DFT results

Task: estimate the r²SCAN+U result for MgVF<sub>6</sub> in No. 2.
Answer: V atomic magnetic moment μ(V) 0.79 μ_B

Task: estimate the r²SCAN+U result for KFeTc<sub>2</sub>O<sub>8</sub> in No. 12.
Answer: Fe atomic magnetic moment μ(Fe) 3.44 μ_B and Tc atomic magnetic moment μ(Tc) -0.19 μ_B

Task: estimate the r²SCAN result for CoIrSi in No. 129.
Answer: Co atomic magnetic moment μ(Co) 1.40 μ_B, Ir atomic magnetic moment μ(Ir) 0.39 μ_B and Si atomic magnetic moment μ(Si) -0.05 μ_B

Q: What does r²SCAN give for V<sub>2</sub>Mn<sub>3</sub>Al in No. 123?
A: The V atomic magnetic moment μ(V) is -2.04 μ_B and the Al atomic magnetic moment μ(Al) is -0.13 μ_B.

Task: estimate the r²SCAN+U result for CaMg<sub>30</sub>FeO<sub>32</sub> in No. 123.
Answer: Fe atomic magnetic moment μ(Fe) 3.37 μ_B

Q: What does r²SCAN+rVV10 give for Rb3CmP2S8 in P21?
A: The local magnetic moment on Cm is 6.74 μ_B.

Q: What does r²SCAN give for TiVNi<sub>6</sub> in No. 187?
A: The V atomic magnetic moment μ(V) is 0.59 μ_B.

Q: What does r²SCAN give for Ba3AcIr2O9 in P63/mmc?
A: The Ir atomic magnetic moment μ(Ir) is 0.19 μ_B.

Q: What does r²SCAN give for Fe2MnAl in P4/mmm?
A: The Fe atomic magnetic moment μ(Fe) is 2.64 μ_B, the Mn atomic magnetic moment μ(Mn) is 3.10 μ_B and the Al atomic magnetic moment μ(Al) is -0.15 μ_B.

Task: estimate the r²SCAN+U result for Cu<sub>2</sub>RhO<sub>2</sub>(SeO<sub>4</sub>) in No. 15.
Answer: Cu atomic magnetic moment μ(Cu) 0.34 μ_B and Rh atomic magnetic moment μ(Rh) 0.07 μ_B

Q: What does r²SCAN+U+rVV10 give for TlHgMn<sub>2</sub>Cl<sub>8</sub> in No. 2?
A: The Mn atomic magnetic moment μ(Mn) is 4.09 μ_B.

Task: estimate the r²SCAN+rVV10 result for Na<sub>3</sub>Ce<sub>2</sub>NpSe<sub>6</sub> in No. 12.
Answer: Ce atomic magnetic moment μ(Ce) 1.03 μ_B and Np atomic magnetic moment μ(Np) 3.70 μ_B

Task: estimate the r²SCAN result for CoNiRh<sub>2</sub> in No. 119.
Answer: Co atomic magnetic moment μ(Co) 2.28 μ_B and Ni atomic magnetic moment μ(Ni) 0.96 μ_B

Task: estimate the r²SCAN+U result for CeMnO8P2 in P-3m1.
Answer: Ce atomic magnetic moment μ(Ce) 0.15 μ_B and Mn atomic magnetic moment μ(Mn) 4.22 μ_B

Task: estimate the r²SCAN result for Li<sub>3</sub>PuTi<sub>2</sub>Se<sub>6</sub> in No. 12.
Answer: Pu atomic magnetic moment μ(Pu) 4.80 μ_B and Ti atomic magnetic moment μ(Ti) 0.87 μ_B

Task: estimate the r²SCAN result for Li<sub>3</sub>Cr<sub>2</sub>PuS<sub>6</sub> in No. 12.
Answer: Cr atomic magnetic moment μ(Cr) 2.88 μ_B and Pu atomic magnetic moment μ(Pu) 4.63 μ_B

Task: estimate the r²SCAN+rVV10 result for AgV<sub>2</sub>F<sub>12</sub> in No. 2.
Answer: Ag atomic magnetic moment μ(Ag) 0.59 μ_B

Q: What does r²SCAN+rVV10 give for Y4Sb2Te in I-42d?
A: The Y atomic magnetic moment μ(Y) is 0.17 μ_B.

Task: estimate the r²SCAN result for Sr<sub>2</sub>PuHfN<sub>4</sub> in No. 10.
Answer: Pu atomic magnetic moment μ(Pu) 3.68 μ_B

Q: What does r²SCAN+U give for CsCeSn<sub>2</sub>Br<sub>8</sub> in No. 2?
A: The Ce atomic magnetic moment μ(Ce) is 1.01 μ_B.

Q: What does r²SCAN give for TaVFe2 in P4/mmm?
A: The Ta atomic magnetic moment μ(Ta) is -0.26 μ_B, the V atomic magnetic moment μ(V) is -1.23 μ_B and the Fe atomic magnetic moment μ(Fe) is 2.12 μ_B.

Task: estimate the r²SCAN+rVV10 result for C<sub>8</sub>H<sub>16</sub>MnN<sub>6</sub>O<sub>8</sub> in No. 14.
Answer: Mn atomic magnetic moment μ(Mn) 4.23 μ_B

Q: What does r²SCAN give for HfZrPt in No. 69?
A: The Hf atomic magnetic moment μ(Hf) is 0.12 μ_B and the Zr atomic magnetic moment μ(Zr) is -0.08 μ_B.

Task: estimate the r²SCAN+U result for HgNp(PO<sub>4</sub>)<sub>2</sub> in No. 12.
Answer: Np atomic magnetic moment μ(Np) 2.61 μ_B